Ti3Cu2Al (space group P4/mmm) / PET-OMat-S (machine-learned potential) / atomic volume 15.0 Å^3/atom
Sc3AlN (space group Cmmm) / TM / atomic volume 17.2 Å^3/atom
YSH (space group P-6m2), -1.6% biaxial strain in the (11-20) plane / r²SCAN / atomic volume 14.8 Å^3/atom
Sc3InN4 (space group I4/mmm) / SevenNet-l3i5 (machine-learned potential) / atomic volume 11.9 Å^3/atom
iridium selenide Ir3Se8 (space group R-3) / r²SCAN / atomic volume 19.8 Å^3/atom
ordered Hf0.75Ti0.25C (space group P4/mmm) / WC / atomic volume 11.8 Å^3/atom
Ca-La-Rh compound CaLaRh2 (space group Fm-3m) / r²SCAN+rVV10 / atomic volume 21.0 Å^3/atom
Ni-Cu-Al compound Ni2CuAl (space group I4/mmm), +0.5% biaxial strain parallel to (001) / PET-OMat-S (machine-learned potential) / atomic volume 11.6 Å^3/atom
barium strontium hafnium oxide Ba2SrHf3O9 (space group P-3m1) / MACE-MPA-0 (machine-learned potential) / atomic volume 14.6 Å^3/atom
lead bismuth vanadium oxide PbBiVO5 (space group P-1), uniaxial [001] strain of -1% / r²SCAN / atomic volume 16.2 Å^3/atom
ordered Cd0.25Zn0.75O (space group P3m1) / PET-MAD-S 1.6 (machine-learned potential) / atomic volume 12.8 Å^3/atom
Mn-Pd-In compound MnPd2In (space group Fm-3m), under 10 GPa pressure / rMS-RPBEl / atomic volume 15.2 Å^3/atom